DD-RSH-CAM predicts that nickel replacing titanium in macedonite (lead titanate) (remark: this charge state isn't settled) has a distance from the Ni atom to its nearest neighbour, O (charge +3) of 2.00 Å, a displacement of the Ni atom from the lattice site (charge +3) of 0.13 Å, a distance from the Ni atom to its nearest neighbour, O (charge +1) of 2.00 Å, a displacement of the Ni atom from the lattice site (charge +1) of 0.14 Å, a distance from the Ni atom to its nearest neighbour, O (charge -1) of 1.96 Å and a displacement of the Ni atom from the lattice site (charge -1) of 0.08 Å. HSE predicts that nickel replacing scandium in bixbyite scandium oxide (8a site, CN = 6 (O), d_avg = 2.12 Å) has a distance from the Ni atom to its nearest neighbour, O (charge -1) of 2.14 Å, a displacement of the Ni atom from the lattice site (charge -1) of 0.00 Å, a distance from the Ni atom to its nearest neighbour, O (charge -2) of 1.99 Å and a displacement of the Ni atom from the lattice site (charge -2) of 0.87 Å.